r2SCAN+rVV10 on rescaled r2SCAN geometries gives interstitial F in ruthenium oxide (P4_2/mnm) (under 1 bar each of HF and H2, if no compound forms) (remark: not checked against measurements; run without spin, though r2SCAN would give the crystal moments) a common logarithm of the equilibrium F-to-host atom ratio in solid solution at 100 °C of -62.7, a common logarithm of the equilibrium F-to-host atom ratio in solid solution at 400 °C of -36.6 and a common logarithm of the equilibrium F-to-host atom ratio in solid solution at 800 °C of -24.4.